First-principles data

## AlCl₃* → AlCl₂* + Cl*, Al/Ni-terminated NiAl(110), 1.2 iPr-dad nm⁻² precoverage, 1.64 nm² cell, iPr-dad: 1,4-diisopropyl-1,4-diazabutadiene
harmonic transition-state theory on RPBE//rev-vdW-DF2 results
remark: may be too fast, as any rise to the separated fragments isn't counted
log10 k_fwd (s⁻¹) at 200 °C: 9.7
log10 k_fwd (s⁻¹) at 300 °C: 10.3
log10 k_fwd (s⁻¹) at 400 °C: 10.7
common logarithm of the reaction probability per surface collision from the gas phase at 300 °C, layer blocking not included: -1.2

## Ir(acac)3* + H* → Ir(acac)2* + Hacac* step on iridium (100), Hacac: acetylacetone (enol), acac: acetylacetonate
harmonic transition-state theory on rev-vdW-DF2 results
remark: this method missed its lab check on barriers; only an estimate, as no saddle converged
base-10 logarithm of the per-site forward rate constant in s⁻¹ at 200 °C and unit coverages: -11.2
base-10 logarithm of the per-site forward rate constant in s⁻¹ at 300 °C and unit coverages: -6.8
base-10 logarithm of the per-site forward rate constant in s⁻¹ at 400 °C and unit coverages: -3.7
common logarithm of the rate constant of the back reaction in s⁻¹ per site, at 300 °C and unit coverages: -25.3

## CH₃OH(a) → CH₃O(a) + H(a) on the Ru(0001) surface with a preadsorbed chlorine density of 5.9 atoms/nm², supercell area of 1.02 nm²
harmonic transition-state theory on optB88-vdW//rev-vdW-DF2 results
remark: the same calculation in rev-vdW-DF2 missed its lab check on clean surfaces' barriers
log10 k_fwd (s⁻¹) at 200 °C: 4.5
log10 k_fwd (s⁻¹) at 300 °C: 6.1
log10 k_fwd (s⁻¹) at 400 °C: 7.2
common logarithm of the rate constant of the back reaction in s⁻¹ per site, at 300 °C and unit coverages: 6.2

## C₂H₂(ads) → CHC(ads) + H(ads) on the Rh(100) surface
harmonic transition-state theory on optB88-vdW//rev-vdW-DF2 results
remark: the same calculation in rev-vdW-DF2 missed its lab check on barriers
log10 k_fwd (s⁻¹) at 200 °C: 5.5
log10 k_fwd (s⁻¹) at 300 °C: 6.9
log10 k_fwd (s⁻¹) at 400 °C: 7.9
common logarithm of the rate constant of the back reaction in s⁻¹ per site, at 300 °C and unit coverages: 6.7
log10 of the probability of reaction per surface impingement from the gas at 300 °C: 0.0